Simulation summary

## MnNiO<sub>6</sub>Ti<sub>2</sub> in #146
PBEsol results
remark: not the ground state
net magnetic moment μ: 0.7 μB per atom

## MgCd3S2Se2 in P3m1
SCAN results
hole conductivity effective mass (directional harmonic mean): 0.422 m_e

## B<sub>5</sub>GaN<sub>5</sub>P in #156
PBE+D3(BJ) results
DOS within ~0.4 eV of E<sub>F</sub>: 0.211 states/eV per atom

## GaInPSb in #156, under biaxial strain of +2.4% in the (0001) plane, other dimensions fixed
PBE results
mean NN distance: 2.551 angstrom
minimum first-shell distance around Sb: 2.704 angstrom
longest Sb bond length in the first coordination shell: 2.894 angstrom